First-principles data

- TiSi2 [No. 63], interstitial O, in equilibrium with H2O and H2 at 1 bar each, compound phases excluded: r2SCAN (remark: not checked against measurements) common logarithm of the equilibrium O-to-host atom ratio in solid solution at 100 °C -24.5, common logarithm of the equilibrium O-to-host atom ratio in solid solution at 400 °C -14.6, common logarithm of the equilibrium O-to-host atom ratio in solid solution at 800 °C -9.9